Computed values

single tungsten atom on the (0001) face of zirconium
functional: transition-state theory on r2SCAN+rVV10 with PBEsol's prefactor
remark: this method missed its lab check on barriers; functionals disagree on its spin; the slab's magnetism may be an artefact
surface-diffusion hop rate per path, lowest-barrier direction, 25 °C: 1.3e+08 s⁻¹
surface-diffusion hop rate per path, lowest-barrier direction, 100 °C: 8.7e+08 s⁻¹
surface-diffusion hop rate per path, lowest-barrier direction, 250 °C: 7.7e+09 s⁻¹
surface-diffusion hop rate per path, lowest-barrier direction, 400 °C: 2.6e+10 s⁻¹

single iron atom on the (100) face of silver
functional: transition-state theory on r2SCAN+rVV10
remark: this method missed its lab check on barriers
surface-diffusion hop rate per path, lowest-barrier direction, 25 °C: 220 s⁻¹
surface-diffusion hop rate per path, lowest-barrier direction, 100 °C: 25000 s⁻¹
surface-diffusion hop rate per path, lowest-barrier direction, 250 °C: 5.7e+06 s⁻¹
surface-diffusion hop rate per path, lowest-barrier direction, 400 °C: 1.2e+08 s⁻¹

a single Co adatom on Ru(0001) with Cr in a quarter of its top layer
functional: transition-state theory on PBEsol
remark: not checked against measurements; the added element's arrangement is assumed
surface-diffusion hop rate per path, lowest-barrier direction, 25 °C: 440000 s⁻¹
surface-diffusion hop rate per path, lowest-barrier direction, 100 °C: 1e+07 s⁻¹
surface-diffusion hop rate per path, lowest-barrier direction, 250 °C: 3.7e+08 s⁻¹
surface-diffusion hop rate per path, lowest-barrier direction, 400 °C: 2.7e+09 s⁻¹

single manganese atom on the (110) face of rhodium
functional: transition-state theory on RPBE with PBEsol's prefactor
remark: the same calculation in r2SCAN+rVV10 missed its lab check on barriers
surface-diffusion hop rate per path, lowest-barrier direction, 25 °C: 1.3e+07 s⁻¹
surface-diffusion hop rate per path, lowest-barrier direction, 100 °C: 1.5e+08 s⁻¹
surface-diffusion hop rate per path, lowest-barrier direction, 250 °C: 2.4e+09 s⁻¹
surface-diffusion hop rate per path, lowest-barrier direction, 400 °C: 1.1e+10 s⁻¹

single O atom adsorbed on clean TaC(100)
functional: transition-state theory on rev-vdW-DF2 with r2SCAN+rVV10's prefactor
remark: the same calculation in r2SCAN+rVV10 missed its lab check on barriers
surface-diffusion hop rate per path, lowest-barrier direction, 25 °C: 6.6e-08 s⁻¹
surface-diffusion hop rate per path, lowest-barrier direction, 100 °C: 0.00064 s⁻¹
surface-diffusion hop rate per path, lowest-barrier direction, 250 °C: 23 s⁻¹
surface-diffusion hop rate per path, lowest-barrier direction, 400 °C: 7800 s⁻¹

single hafnium atom on the (110) face of niobium
functional: transition-state theory on r2SCAN+rVV10
remark: this method missed its lab check on barriers
surface-diffusion hop rate per path, lowest-barrier direction, 25 °C: 4.5e+07 s⁻¹
surface-diffusion hop rate per path, lowest-barrier direction, 100 °C: 3.5e+08 s⁻¹
surface-diffusion hop rate per path, lowest-barrier direction, 250 °C: 3.6e+09 s⁻¹
surface-diffusion hop rate per path, lowest-barrier direction, 400 °C: 1.3e+10 s⁻¹

single Ir adatom on a MoSe2 monolayer
functional: transition-state theory on HSE06//r2SCAN+rVV10 with r2SCAN+rVV10's prefactor
remark: the same calculation in r2SCAN+rVV10 missed its lab check on barriers
surface-diffusion hop rate per path, lowest-barrier direction, 25 °C: 3.7e-06 s⁻¹
surface-diffusion hop rate per path, lowest-barrier direction, 100 °C: 0.018 s⁻¹
surface-diffusion hop rate per path, lowest-barrier direction, 250 °C: 290 s⁻¹
surface-diffusion hop rate per path, lowest-barrier direction, 400 °C: 63000 s⁻¹

single S adatom on clean tetragonal W2N(001) (β-Mo2N structure)
functional: transition-state theory on r2SCAN+rVV10 with rev-vdW-DF2's prefactor
remark: this method missed its lab check on barriers; the slab's magnetism may be an artefact; the surface is metastable, as it has a lower form
surface-diffusion hop rate per path, lowest-barrier direction, 25 °C: 9.4e-10 s⁻¹
surface-diffusion hop rate per path, lowest-barrier direction, 100 °C: 2e-05 s⁻¹
surface-diffusion hop rate per path, lowest-barrier direction, 250 °C: 1.7 s⁻¹
surface-diffusion hop rate per path, lowest-barrier direction, 400 °C: 930 s⁻¹

a single Bi adatom on monolayer 1T-PtSe2
functional: transition-state theory on PBEsol with r2SCAN+rVV10's prefactor
remark: the same calculation in r2SCAN+rVV10 missed its lab check on barriers; a closer site of lower spin may have been missed; assumes that the spin changes freely along the path; only a scale, as the barrier is under 3 kT
surface-diffusion hop rate per path, lowest-barrier direction, 400 °C: 2.5e+11 s⁻¹

single niobium atom on the (100) face of molybdenum
functional: transition-state theory on PBEsol
remark: the same calculation in r2SCAN+rVV10 missed its lab check on barriers
surface-diffusion hop rate per path, lowest-barrier direction, 25 °C: 1.2e-06 s⁻¹
surface-diffusion hop rate per path, lowest-barrier direction, 100 °C: 0.0059 s⁻¹
surface-diffusion hop rate per path, lowest-barrier direction, 250 °C: 100 s⁻¹
surface-diffusion hop rate per path, lowest-barrier direction, 400 °C: 22000 s⁻¹

a single Re adatom on Si(111), with one Cl on each top Si atom
functional: transition-state theory on rev-vdW-DF2 with r2SCAN+rVV10's prefactor
remark: the same calculation in r2SCAN+rVV10 missed its lab check on barriers; it has partly or wholly broken a bond of the surface; assumes that the spin changes freely along the path
surface-diffusion hop rate per path, lowest-barrier direction, 25 °C: 0.00069 s⁻¹
surface-diffusion hop rate per path, lowest-barrier direction, 100 °C: 1.0 s⁻¹
surface-diffusion hop rate per path, lowest-barrier direction, 250 °C: 4200 s⁻¹
surface-diffusion hop rate per path, lowest-barrier direction, 400 °C: 430000 s⁻¹

single oxygen atom on the (100) face of nickel
functional: transition-state theory on RPBE
remark: the same calculation in r2SCAN+rVV10 missed its lab check on barriers
surface-diffusion hop rate per path, lowest-barrier direction, 25 °C: 760 s⁻¹
surface-diffusion hop rate per path, lowest-barrier direction, 100 °C: 69000 s⁻¹
surface-diffusion hop rate per path, lowest-barrier direction, 250 °C: 1.2e+07 s⁻¹
surface-diffusion hop rate per path, lowest-barrier direction, 400 °C: 2e+08 s⁻¹

a single Ag adatom on bare monoclinic HfO2(-111)
functional: transition-state theory on r2SCAN+rVV10
remark: this method missed its lab check on barriers
surface-diffusion hop rate per path, lowest-barrier direction, 25 °C: 3.6e+06 s⁻¹
surface-diffusion hop rate per path, lowest-barrier direction, 100 °C: 5.3e+07 s⁻¹
surface-diffusion hop rate per path, lowest-barrier direction, 250 °C: 1.1e+09 s⁻¹
surface-diffusion hop rate per path, lowest-barrier direction, 400 °C: 6.2e+09 s⁻¹

single boron atom on the (0001) face of rhenium
functional: transition-state theory on RPBE with r2SCAN+rVV10's prefactor
remark: the same calculation in r2SCAN+rVV10 missed its lab check on barriers
surface-diffusion hop rate per path, lowest-barrier direction, 25 °C: 92000 s⁻¹
surface-diffusion hop rate per path, lowest-barrier direction, 100 °C: 3.7e+06 s⁻¹
surface-diffusion hop rate per path, lowest-barrier direction, 250 °C: 2.5e+08 s⁻¹
surface-diffusion hop rate per path, lowest-barrier direction, 400 °C: 2.6e+09 s⁻¹

isolated Cu adatom on Al(111) under 3% biaxial tensile strain
functional: transition-state theory on PBEsol with r2SCAN+rVV10's prefactor
remark: not checked against measurements; only a scale, as the barrier is under 3 kT
surface-diffusion hop rate per path, lowest-barrier direction, 25 °C: 2.2e+11 s⁻¹
surface-diffusion hop rate per path, lowest-barrier direction, 100 °C: 3.7e+11 s⁻¹
surface-diffusion hop rate per path, lowest-barrier direction, 250 °C: 6.6e+11 s⁻¹
surface-diffusion hop rate per path, lowest-barrier direction, 400 °C: 9.1e+11 s⁻¹

isolated Ni adatom on Cu(100) under 1.5% biaxial compressive strain
functional: transition-state theory on RPBE with r2SCAN+rVV10's prefactor
remark: not checked against measurements
surface-diffusion hop rate per path, lowest-barrier direction, 25 °C: 3.3 s⁻¹
surface-diffusion hop rate per path, lowest-barrier direction, 100 °C: 870 s⁻¹
surface-diffusion hop rate per path, lowest-barrier direction, 250 °C: 500000 s⁻¹
surface-diffusion hop rate per path, lowest-barrier direction, 400 °C: 1.7e+07 s⁻¹

single hydrogen atom on the (111) face of gold
functional: transition-state theory on PBEsol with r2SCAN+rVV10's prefactor
remark: the same calculation in r2SCAN+rVV10 missed its lab check on barriers; only a scale, as the barrier is under 3 kT
surface-diffusion hop rate per path, lowest-barrier direction, 25 °C: 1e+12 s⁻¹
surface-diffusion hop rate per path, lowest-barrier direction, 100 °C: 1.6e+12 s⁻¹
surface-diffusion hop rate per path, lowest-barrier direction, 250 °C: 2.9e+12 s⁻¹
surface-diffusion hop rate per path, lowest-barrier direction, 400 °C: 3.9e+12 s⁻¹

a single Ga adatom on bare β-Si3N4(0001)
functional: transition-state theory on rev-vdW-DF2
remark: the same calculation in r2SCAN+rVV10 missed its lab check on barriers; the adatom is metastable, as it's lower once it enters or rearranges the surface; the surface is metastable, as it has a lower form; the prefactor is assumed, and may be tenfold off
surface-diffusion hop rate per path, lowest-barrier direction, 25 °C: 380000 s⁻¹
surface-diffusion hop rate per path, lowest-barrier direction, 100 °C: 1.3e+07 s⁻¹
surface-diffusion hop rate per path, lowest-barrier direction, 250 °C: 8.4e+08 s⁻¹
surface-diffusion hop rate per path, lowest-barrier direction, 400 °C: 8.9e+09 s⁻¹

single Na adatom on the adsorbate-free Ti-terminated TiN(111) face
functional: transition-state theory on RPBE
remark: the same calculation in r2SCAN+rVV10 missed its lab check on barriers; a barrier under about 0.01 eV isn't resolved; the search for paths was incomplete; a saddle lies slightly off the traced path; the program warned about an electronic state; the slab's magnetism may be an artefact; the prefactor is assumed, and may be tenfold off; only a scale, as the barrier is under 3 kT
surface-diffusion hop rate per path, lowest-barrier direction, 25 °C: 4.6e+12 s⁻¹
surface-diffusion hop rate per path, lowest-barrier direction, 100 °C: 6.1e+12 s⁻¹
surface-diffusion hop rate per path, lowest-barrier direction, 250 °C: 9.1e+12 s⁻¹
surface-diffusion hop rate per path, lowest-barrier direction, 400 °C: 1.2e+13 s⁻¹

a single Ag adatom on Fe(100)
functional: transition-state theory on RPBE
remark: the same calculation in r2SCAN+rVV10 missed its lab check on barriers
surface-diffusion hop rate per path, lowest-barrier direction, 25 °C: 2.3e+06 s⁻¹
surface-diffusion hop rate per path, lowest-barrier direction, 100 °C: 3.5e+07 s⁻¹
surface-diffusion hop rate per path, lowest-barrier direction, 250 °C: 7.8e+08 s⁻¹
surface-diffusion hop rate per path, lowest-barrier direction, 400 °C: 4.3e+09 s⁻¹

isolated Co adatom on Ti(0001) under 3% biaxial tensile strain
functional: transition-state theory on RPBE with PBEsol's prefactor
remark: not checked against measurements; the adatom is metastable, as it's lower once it enters or rearranges the surface; functionals disagree on its spin
surface-diffusion hop rate per path, lowest-barrier direction, 25 °C: 1.1e+09 s⁻¹
surface-diffusion hop rate per path, lowest-barrier direction, 100 °C: 5.3e+09 s⁻¹
surface-diffusion hop rate per path, lowest-barrier direction, 250 °C: 3.3e+10 s⁻¹
surface-diffusion hop rate per path, lowest-barrier direction, 400 °C: 9.2e+10 s⁻¹

a single Ru adatom on Ir(111) with a quarter monolayer of C
functional: transition-state theory on PBEsol
remark: not checked against measurements; the added element's arrangement is assumed; the prefactor is assumed, and may be tenfold off
surface-diffusion hop rate per path, lowest-barrier direction, 25 °C: 2.7e-14 s⁻¹
surface-diffusion hop rate per path, lowest-barrier direction, 100 °C: 6.6e-09 s⁻¹
surface-diffusion hop rate per path, lowest-barrier direction, 250 °C: 0.010 s⁻¹
surface-diffusion hop rate per path, lowest-barrier direction, 400 °C: 29 s⁻¹

lone Ga adatom on an octahedrally coordinated (1T) HfS2 monolayer
functional: transition-state theory on r2SCAN+rVV10
remark: this method missed its lab check on barriers; may depend on the cell and k-mesh; only a scale, as the barrier is under 3 kT
surface-diffusion hop rate per path, lowest-barrier direction, 250 °C: 1e+11 s⁻¹
surface-diffusion hop rate per path, lowest-barrier direction, 400 °C: 1.9e+11 s⁻¹

single N atom adsorbed on clean MgO(100)
functional: transition-state theory on PBEsol with r2SCAN+rVV10's prefactor
remark: the same calculation in r2SCAN+rVV10 missed its lab check on barriers; the saddle is unconfirmed; assumes that the spin changes freely along the path
surface-diffusion hop rate per path, lowest-barrier direction, 25 °C: 2.5e-07 s⁻¹
surface-diffusion hop rate per path, lowest-barrier direction, 100 °C: 0.0042 s⁻¹
surface-diffusion hop rate per path, lowest-barrier direction, 250 °C: 300 s⁻¹
surface-diffusion hop rate per path, lowest-barrier direction, 400 °C: 150000 s⁻¹